Computed values

| Crystal | Space group | Case | Theory | Remark | Result |
|---|---|---|---|---|---|
| Y<sub>2</sub>Cu<sub>2</sub>O<sub>5</sub>(100) surface | C2/m | 11.5 Å film | DFT (PBEsol) | - | mean density of states in a window of roughly ±0.2 eV centred on E<sub>F</sub> 0.311 states/eV per atom |
| Y<sub>2</sub>CuAs<sub>2</sub>(11-20) surface | P6<sub>3</sub>/mmc | 8.1 Å film | SOGGA | - | mean density of states in a window of roughly ±0.2 eV centred on E<sub>F</sub> 0.551 states/eV per atom |
| AuSn2Sb | R-3m | (11-20) surface, 6.3 Å film | TM | - | mean density of states in a window of roughly ±0.2 eV centred on E<sub>F</sub> 0.497 states/eV per atom |
| Hf<sub>2</sub>MoPd(110) surface | P4/mmm | 4.7 Å film | vdW-DF-cx | - | mean density of states in a window of roughly ±0.2 eV centred on E<sub>F</sub> 1.136 states/eV per atom |
| AlB2-type ScZn<sub>2</sub>(11-20) surface | - | 6.4 Å film | r2SCAN+rVV10 | - | mean density of states in a window of roughly ±0.2 eV centred on E<sub>F</sub> 1.051 states/eV per atom |
| Pd<sub>8</sub>SbSe<sub>2</sub>(100) surface | C2/m | 7.0 Å film | DFT (PBEsol) | - | mean density of states in a window of roughly ±0.2 eV centred on E<sub>F</sub> 0.438 states/eV per atom |
| Ti<sub>2</sub>FeCoSb<sub>2</sub>(110) surface | I-42d | 8.3 Å film | DFT (PBEsol) | - | mean density of states in a window of roughly ±0.2 eV centred on E<sub>F</sub> 0.732 states/eV per atom; spin polarization near the Fermi level -24.75 %; max. atomic spin moment m<sub>s</sub> 1.562 Bohr magnetons |
| IrPtGe<sub>2</sub>(001) surface | P2<sub>1</sub>/m | 6.2 Å film | DFT (r2SCAN) | - | mean density of states in a window of roughly ±0.2 eV centred on E<sub>F</sub> 0.391 states/eV per atom |
| CaPtP(11-20) surface | P-6m2 | 4.0 Å film | vdW-DF | - | mean density of states in a window of roughly ±0.2 eV centred on E<sub>F</sub> 0.761 states/eV per atom |
| YCoSb2 | P4/nmm | (100) surface, 8.5 Å film | DFT (LDA) | - | mean density of states in a window of roughly ±0.2 eV centred on E<sub>F</sub> 0.703 states/eV per atom; spin polarization near the Fermi level -9.39 %; max. atomic spin moment m<sub>s</sub> 0.568 Bohr magnetons |
| Co<sub>2</sub>NiTe<sub>6</sub> | P-31m | - | DFT (r2SCAN) | doubtful: the k-mesh, or the interpolation on it, may be too coarse | mean density of states in a window of roughly ±0.2 eV centred on E<sub>F</sub> 0.431 states/eV per atom |
| Co<sub>4</sub>CuAl<sub>5</sub>(101) surface | P4/mmm | 11.1 Å film | DFT (r2SCAN) | - | mean density of states in a window of roughly ±0.2 eV centred on E<sub>F</sub> 0.316 states/eV per atom; spin polarization near the Fermi level 10.16 %; max. atomic spin moment m<sub>s</sub> 1.753 Bohr magnetons |
| Hf<sub>2</sub>CoAu(010) surface | P2<sub>1</sub>/m | 6.2 Å film | DFT (PBEsol) | - | mean density of states in a window of roughly ±0.2 eV centred on E<sub>F</sub> 1.030 states/eV per atom |
| ZrAl2Si | I4/mmm | (100) surface, 9.6 Å film | DFT (LDA) | - | mean density of states in a window of roughly ±0.2 eV centred on E<sub>F</sub> 0.408 states/eV per atom |
| LaZnAl(001) surface | Pnma | 11.2 Å film | HISS | - | mean density of states in a window of roughly ±0.2 eV centred on E<sub>F</sub> 0.452 states/eV per atom |
| CoAuSn<sub>4</sub> | - | (10-10) film, about 8 Å thick ({211} on the underlying cubic axes), with In for the outermost Sn | HSE12s | doubtful: a label or description may not fit the structure that was computed | mean density of states in a window of roughly ±0.2 eV centred on E<sub>F</sub> 0.490 states/eV per atom |
| Mg<sub>3</sub>Pd | - | (11-20) film, about 12 Å thick, with Au for the outermost Mg | DFT (r2SCAN) | doubtful | mean density of states in a window of roughly ±0.2 eV centred on E<sub>F</sub> 0.341 states/eV per atom |
| CaNiIn<sub>4</sub>(110) surface | Cmcm | 4.2 Å film | DFT (LDA) | doubtful | mean density of states in a window of roughly ±0.2 eV centred on E<sub>F</sub> 0.748 states/eV per atom |
| Y<sub>3</sub>Pt<sub>2</sub>Ni | - | (110) film, about 12 Å thick ({110} on the underlying cubic axes) | DFT (PBEsol) | - | mean density of states in a window of roughly ±0.2 eV centred on E<sub>F</sub> 0.663 states/eV per atom |
| WMo<sub>2</sub>Ge<sub>6</sub>(010) surface | Immm | 12.3 Å film | hybrid DFT (HSE06) | - | mean density of states in a window of roughly ±0.2 eV centred on E<sub>F</sub> 0.302 states/eV per atom |
| VAu(010) surface | P2<sub>1</sub>/m | 8.2 Å film | DFT (r2SCAN) | - | mean density of states in a window of roughly ±0.2 eV centred on E<sub>F</sub> 0.707 states/eV per atom |
| Pd<sub>2</sub>Al(110) surface | I4/mmm | 14.5 Å film | DFT (PBEsol) | - | mean density of states in a window of roughly ±0.2 eV centred on E<sub>F</sub> 0.362 states/eV per atom |
| VCr7 | I4/mmm | - | DFT (PBEsol) | - | mean density of states in a window of roughly ±0.2 eV centred on E<sub>F</sub> 0.599 states/eV per atom; shear modulus (VRH average) 126.0 GPa; VRH-averaged elastic modulus E 327.5 GPa; second-order elastic constant C<sub>11</sub> 429.7 GPa; second-order elastic constant C<sub>12</sub> 241.0 GPa; second-order elastic constant C<sub>13</sub> 147.6 GPa |
| Ta2WMn | - | (100) film, about 9 Å thick ({110} on the underlying cubic axes), with Re for the outermost Mn | DFT (r2SCAN) | - | mean density of states in a window of roughly ±0.2 eV centred on E<sub>F</sub> 0.713 states/eV per atom |